Calculated properties

RPBE on rescaled rev-vdW-DF2 geometries gives Mg in place of one Al atom in the top plane of the Al-terminated NiAl(100) surface (remark: the same calculation in rev-vdW-DF2 missed its lab check on pure metals; the clean slab may be magnetic) a substitutional energy of Mg at the Al site (μ_Mg and μ_Al from the pure solids) of -0.28 eV. RPBE on rescaled rev-vdW-DF2 geometries gives Zr in place of one Pt atom 4.6 Å below the Pt(111) surface (remark: the same calculation in rev-vdW-DF2 missed its lab check on pure metals) a substitutional energy of Zr at the Pt site (μ_Zr and μ_Pt from the pure solids) of -4.28 eV. r²SCAN+rVV10 on rescaled rev-vdW-DF2 geometries gives Sn in place of one Ru atom in the top plane of the Al/Ru-terminated RuAl(110) surface (remark: the same calculation in rev-vdW-DF2 missed its lab check on pure metals; the slab may have a lower magnetic state) a substitution energy referenced to solid α-Sn and solid Ru of -1.10 eV and an E_seg (vs. equivalent site 4.2 Å deep, negative when this site is preferred) of -2.38 eV. rev-vdW-DF2 predicts that substitutional Sb on the Si site 4.5 Å below the Mo/Si-terminated (110) surface of tetragonal MoSi2 (remark: this method missed its lab check on pure metals) has a ΔE for host + SbH3(g) → host with Sb in place of one Si + 3/2 H2(g) + Si(s) of 0.60 eV. RPBE on rescaled rev-vdW-DF2 geometries gives the Ti5Si3(0001) slab with one Mo atom substituted at the Si site 2.6 Å below its Si/Ti-terminated surface (remark: the same calculation in rev-vdW-DF2 missed its lab check on pure metals) a substitutional energy of Mo at the Si site (μ_Mo and μ_Si from the pure solids) of 2.54 eV and an E_seg (vs. equivalent site 5.1 Å deep, negative when this site is preferred) of -0.31 eV. r²SCAN+rVV10 on rescaled rev-vdW-DF2 geometries gives a single tungsten atom in place of Si in the top plane of the Si/Ti-terminated C54 TiSi2 (131) surface (shortest axis a, longest axis c) (remark: the same calculation in rev-vdW-DF2 missed its lab check on pure metals) a substitutional energy of W at the Si site (μ_W and μ_Si from the pure solids) of 2.39 eV and an E_seg (vs. equivalent site 4.6 Å deep, negative when this site is preferred) of 0.29 eV. BEEF-vdW on rescaled rev-vdW-DF2 geometries gives the TiSi(210) slab with one Ru atom substituted at the Si site 0.7 Å below its Si/Ti-terminated surface (cell axes ordered b < c < a) (remark: the same calculation in rev-vdW-DF2 missed its lab check on pure metals) a substitutional energy of Ru at the Si site (μ_Ru and μ_Si from the pure solids) of 1.30 eV and an E_seg (vs. equivalent site 5.0 Å deep, negative when this site is preferred) of -0.26 eV. RPBE on r²SCAN geometries predicts that V substituted at the Ta position in non-crystalline Ta50C25N25 (average over sites) (remark: not checked against measurements; a learned potential made the glass) has an energy of substitution with V and Ta chemical potentials taken from the bulk elements of 0.11 eV. rev-vdW-DF2 gives substitutional S at the Si site 3.3 Å below the Ni/Si-terminated NiSi(010) surface (indices refer to a cell with b < a < c) (remark: this method missed its lab check on pure metals) a S-for-Si substitutional energy with μ(S) = E(H2S, gas) − E(H2, gas) and μ(Si) = E(solid Si) per atom of 0.85 eV and an E_seg (vs. equivalent site 5.0 Å deep, negative when this site is preferred) of 0.03 eV. rev-vdW-DF2 predicts that Ru substituted for one Ti atom 4.2 Å below the TiN(100) surface (remark: this method missed its lab check on pure metals) has a substitutional energy of Ru at the Ti site (μ_Ru and μ_Ti from the pure solids) of 5.31 eV. RPBE on rescaled rev-vdW-DF2 geometries gives substitutional Rh at the Pt site 4.0 Å below the Si-terminated PtSi(011) surface (indices refer to a cell with b < a < c) (remark: the same calculation in rev-vdW-DF2 missed its lab check on pure metals) a substitutional energy of Rh at the Pt site (μ_Rh and μ_Pt from the pure solids) of -0.51 eV. r2SCAN gives Ta substituted at the W position in non-crystalline W64B20N16 (average over sites) (remark: not checked against measurements; a learned potential made the glass) an energy of substitution with Ta and W chemical potentials taken from the bulk elements of -0.63 eV.